Calculated properties

Hf3RuPd2, (110) film, about 9 Å thick by BEEF-vdW → density of states within about 0.2 eV of the Fermi energy 0.752 states/eV per atom
TcBr3 (Pmmn), neutral Br vacancy (site 3 of 4), in the bromine-rich limit, using a cell of 32 atoms by optB88-vdW → defect formation energy 2.62 eV
(100) BaScSi surface (P4/nmm), thickness t = 7.2 Å by DFT-r2SCAN → surface formation energy 0.87 J/m2
TaW3S7Se (Pm), neutral antisite Se on the S sublattice (site 2 of 7), cell size N_atoms = 24 by rVV10 → density of states within about 0.4 eV of the Fermi energy 0.303 states/eV per atom
TiNiCo6 (Fm-3m) by RPA@PBEsol (remark: doubtful: it includes the strain energy of another functional's geometry) → formation energy referenced to the Pm-3m phases of TiCo3 and NiCo3 23.29 meV/atom
Pd8SnAs2 (P-1) by DFT-HSE06 → calculated bandgap 0.00 eV
(0001) Sn2Se3 surface (R-3c), thickness t = 13.0 Å by DFT-HSE06 → calculated minimum vertical band gap 0.723 eV
Pt3Cu2Al3 (P4mm) by EAM (force field) (remark: doubtful: it relaxed to a cell whose proportions differ from the given one's by over 8%) → cell volume per atom 14.3 Å3/atom
Hg2Mo2O7 (P2/c), vanadium atom occupying a Mo lattice site, sublattice concentration 1/8 by DFT-HSE06 (remark: doubtful: it includes the strain energy of another functional's geometry) → substitutional energy 1.20 eV
Cs5CuBi2 (R-3m) by BEEF-vdW → cell volume per atom 51.1 Å3/atom
PdNiCuIn2 (P3m1) by mBEEF (remark: doubtful: it includes the strain energy of another functional's geometry) → E_f -0.21 eV atom⁻¹
YCu2Ga2 (P4/nmm), neutral Ga-on-Cu antisite (4-fold site), 30-atom cell by r2SCAN+SOC → density of states within about 0.4 eV of the Fermi energy 0.393 states/eV per atom